crystal  system  functional  remark  net number of Mo atoms deposited per unit area per cycle at 400 °C [atoms/nm²]
Mo thermal ALD on Mo(321) with Mo(N(CH$_{3}$)$_{2}$)4 as the precursor and H$_{2}$O as the co-reactant  doses: 10 Pa for 2 s then 100 Pa for 10 s, with 5 s purges  a mean-field microkinetic model on optB88-vdW//rev-vdW-DF2 (worse than guessing on published processes)  this model missed its lab check; every site acts as a step edge in the model; the model has no sink for the precursor's carbon, so any that stays limits growth; saturation is unsure, as dense layers rebuild the surface; self-limited growth  1.5